First-principles data

compound	system	method	remark	static permittivity perpendicular to c (at fixed strain)	static permittivity along c (at fixed strain)
wurtzite AlN alloyed with Zn and Hf at 8.33% and 8.33% of the cation sites, respectively	(0001) film at +2% biaxial strain, one quasi-random Al40Zn4Hf4N48 cell	r2SCAN+rVV10	not checked against measurements	8.92	11.96
vacancy-compensated Ca-doped wurtzite AlN (Ca on 12.5% of cation sites, vacancies on 4.17% of N sites)	stress-free, one quasi-random Al42Ca6N46 cell	hybrid DFT (HSE06)	-	9.11	11.02
wurtzite-type ZnO with beryllium substituted on 8.33% of the cation sites	stress-free, one quasi-random Zn44Be4O48 cell	DFT (PBEsol)	not checked against measurements	9.64	10.52
wurtzite Al<sub>0.67</sub>Sc<sub>0.33</sub>N co-doped with 2.08% C and 2.08% O on the anion sublattice	stress-free, one quasi-random Al32Sc16CN46O cell	r2SCAN+rVV10	-	9.48	13.50
wurtzite AlN with Yb on 33.3% of the cation sites	stress-free, one quasi-random Al32Yb16N48 cell	DFT (r2SCAN)	-	9.47	12.50
wurtzite AlN alloyed with Ca and Zr at 16.7% and 16.7% of the cation sites, respectively	stress-free, one quasi-random Al32Ca8Zr8N48 cell	DFT (r2SCAN)	-	10.25	13.72
wurtzite AlN with Zn on 12.5% of the cation sites and Si on 12.5% of the cation sites	stress-free, one quasi-random Al36Zn6Si6N48 cell	DFT (r2SCAN)	-	8.41	9.71
wurtzite AlN alloyed with Ca and Sn at 12.5% and 12.5% of the cation sites, respectively	stress-free, one quasi-random Al36Ca6Sn6N48 cell	DFT (r2SCAN)	-	9.11	10.59
wurtzite AlN with In on 16.7% of the cation sites	(0001) film at -3% biaxial strain, one quasi-random Al40In8N48 cell	r2SCAN+rVV10	not checked against measurements	7.95	9.27
wurtzite GaN alloyed with Zn and Ti at 8.33% and 8.33% of the cation sites, respectively	(0001) film at -2% biaxial strain, one quasi-random Ga40Zn4Ti4N48 cell	DFT (r2SCAN)	not checked against measurements	10.00	11.92
wurtzite GaN alloyed with Zn and Ti at 8.33% and 8.33% of the cation sites, respectively	stress-free, one quasi-random Ga40Zn4Ti4N48 cell	DFT (LDA)	not checked against measurements	10.71	12.62
ZnO in the wurtzite structure	(0001) film at 0% biaxial strain	DFT (PBEsol)	not checked against measurements	10.02	10.87